DFT-r2SCAN gives Ge2PoO6 (P-31m) a mn* parallel to the (001) plane of 0.79 mₑ and a conduction-band effective mass along c of 0.67 mₑ. r2SCAN+rVV10 predicts that C15H12N4S (P-1) has an electron effective mass at 4° from [10−1] of 4.5 mₑ and an electron effective mass at 4° from [101] of 7.2 mₑ. DFT-r2SCAN predicts that Rb4Bi2O5 (Cm) has an electron effective mass at 11° from [101] of 0.87 mₑ, an effective electron mass m*e (∥ [10−1]) of 1.4 mₑ and an electron effective mass along b of 3.1 mₑ. r2SCAN+rVV10 gives C14H6CuN7 (C222_1) an electron m* (∥ a) of 1.6 mₑ and a conduction-band effective mass along c of 2.3 mₑ. r2SCAN+rVV10 gives MgIn2S4 (P-1) an effective electron mass along a direction 4° from [010] of 0.22 mₑ, an electron effective mass at 21° from [10−1] of 0.24 mₑ and an electron effective mass at 15° from [101] of 0.25 mₑ. r2SCAN+rVV10 predicts that AlAsS4 (P222) has an electron effective mass along b of 1.2 mₑ, an electron m* (∥ a) of 2.7 mₑ and a conduction-band effective mass along c of 3.0 mₑ. r2SCAN+rVV10 predicts that GaSnI2Cl (Cmcm) has a conduction-band effective mass along c of 0.40 mₑ, an electron effective mass along b of 0.46 mₑ and an electron m* (∥ a) of 0.56 mₑ. DFT-r2SCAN gives KAlGe3O8 (Cm) an electron effective mass along b of 0.31 mₑ, an electron effective mass in a direction tilted 12 degrees from the a axis of 0.40 mₑ and an effective electron mass at 12° to the ab-plane normal of 0.44 mₑ. r2SCAN+rVV10 gives Na2MgZnBi2 (Ibam) an electron m* (∥ a) of 0.24 mₑ, a conduction-band effective mass along c of 0.38 mₑ and an electron effective mass along b of 0.57 mₑ. r2SCAN+U gives YAgNiF6 (P-31c) a mn* parallel to the (001) plane of 0.58 mₑ and a conduction-band effective mass along c of 0.60 mₑ. r2SCAN+rVV10 gives CsScP2S7 (C2) a conduction-band effective mass along the bc-plane normal of 0.52 mₑ, an electron effective mass along b of 0.75 mₑ and a conduction-band effective mass along c of 7.7 mₑ. r2SCAN+rVV10 gives C20H14OS (P21/m) an electron effective mass along b of 6.3 mₑ, an electron effective mass in a direction tilted 7 degrees from the a axis of 9.8 mₑ and an effective electron mass at 7° to the ab-plane normal of 44 mₑ. r2SCAN+rVV10 gives C5H8N4O (P21/c) an effective electron mass at 10° to the ab-plane normal of 6.8 mₑ, an electron effective mass along b of 18 mₑ and an electron effective mass in a direction tilted 10 degrees from the a axis of 33 mₑ. r2SCAN+U predicts that ZnCrAs2O7 (P2_1/c) has an electron effective mass at 2° from [10−1] of 0.37 mₑ and an electron effective mass perpendicular to that direction of 0.40 mₑ. r2SCAN+rVV10 predicts that RbGdHgSe3 (Cmcm) has an electron m* (∥ a) of 0.23 mₑ, a conduction-band effective mass along c of 0.25 mₑ and an electron effective mass along b of 0.41 mₑ. DFT-r2SCAN predicts that NdIrH6 (R-3m) has a mn* parallel to the (001) plane of 0.62 mₑ and a conduction-band effective mass along c of 0.85 mₑ. DFT-r2SCAN predicts that Na2CeSbS4 (P2/m) has an electron effective mass along b of 0.23 mₑ, a conduction-band effective mass along c of 0.70 mₑ and a conduction-band effective mass along the bc-plane normal of 1.5 mₑ. r2SCAN+rVV10 gives CsNaAg2I4 (I222) an electron m* (∥ a) of 0.52 mₑ, an electron effective mass along b of 0.64 mₑ and a conduction-band effective mass along c of 0.92 mₑ. r2SCAN+rVV10 gives Cs3RhBr6 (C2/m) an electron effective mass at 12° from the normal to the bc plane of 0.89 mₑ, an electron effective mass along b of 1.8 mₑ and a me* (12° from [001]) of 2.0 mₑ. r2SCAN+rVV10 predicts that K2AgPu2S6 (C2/m) has an electron effective mass along b of 1.0 mₑ and an electron m* (∥ a) of 3.8 mₑ. DFT-r2SCAN gives Li2Cu2PoO6 (C2/m) an electron effective mass along b of 0.63 mₑ, an electron effective mass perpendicular to the ab plane of 0.83 mₑ and an electron m* (∥ a) of 1.9 mₑ. DFT-r2SCAN predicts that K3Ca(CO3)(PO4) (P21/m) has an electron effective mass along b of 0.53 mₑ, an electron effective mass in a direction tilted 2 degrees from the a axis of 0.63 mₑ and an effective electron mass at 2° to the ab-plane normal of 0.79 mₑ. DFT-r2SCAN gives CsBaZnF6 (Imma) a conduction-band effective mass along c of 13 mₑ, an electron effective mass along b of 25 mₑ and an electron m* (∥ a) of 33 mₑ. DFT-r2SCAN predicts that K2EuTa5O15 (Pbam) has a conduction-band effective mass along c of 10 mₑ. r2SCAN+rVV10 predicts that C14H6S4 (C2/c) has an electron effective mass at 4° from [101] of 1.8 mₑ, an electron effective mass at 8° from [10−1] of 6.3 mₑ and an electron effective mass along b of 15 mₑ. r2SCAN+U predicts that Mn2O3F (Imma) has an electron effective mass along b of 0.40 mₑ, a conduction-band effective mass along c of 0.74 mₑ and an electron m* (∥ a) of 0.95 mₑ. r2SCAN+rVV10 predicts that GaHPo (Cm) has an electron effective mass along b of 0.17 mₑ, an electron m* (∥ a) of 0.22 mₑ and a conduction-band effective mass along c of 1.3 mₑ. r2SCAN+U predicts that RaCo2(AsO4)2 (R-3) has a mn* parallel to the (001) plane of 0.38 mₑ and a conduction-band effective mass along c of 0.47 mₑ. DFT-r2SCAN predicts that LiO3 (Imm2) has an electron m* (∥ a) of 1.9 mₑ, a conduction-band effective mass along c of 8.2 mₑ and an electron effective mass along b of 10 mₑ. r2SCAN+rVV10 predicts that NdBrCl2 (P21/m) has an electron effective mass along b of 1.1 mₑ, an electron effective mass at 3° from [10−1] of 1.1 mₑ and an effective electron mass m*e (∥ [101]) of 1.4 mₑ. r2SCAN+rVV10 predicts that CuPd3O8 (C2/m) has a me* (8° from [001]) of 1.8 mₑ, an electron effective mass along b of 4.0 mₑ and an electron effective mass at 8° from the normal to the bc plane of 6.4 mₑ. r2SCAN+U predicts that Ca2BeMnO5 (Cmc21) has an electron m* (∥ a) of 0.81 mₑ, a conduction-band effective mass along c of 1.4 mₑ and an electron effective mass along b of 43 mₑ.